First-principles data

Q: What does r2SCAN+rVV10 give for Au_5/β-Si3N4(10-10), NH2 density 4.5 nm⁻², NH density 4.5 nm⁻² (unreacted adsorbed state) (remark: this method missed its lab check)?
A: The energy of the heaped or upright form relative to the flat-lying form is 0.22 eV.